Q: What does DFT-PBEsol give for monoclinic Mg$_2$Zn$_4$SeS$_4$Te (Cm, #8)?
A: The ΔH$_f$ is -0.87 eV/atom.

Task: estimate the TM result for monoclinic Ca$_2$GaGeAs (P2$_1$/m, #11) (remark: doubtful: it includes the strain energy of another functional's geometry).
Answer: ΔH$_f$ -0.69 eV/atom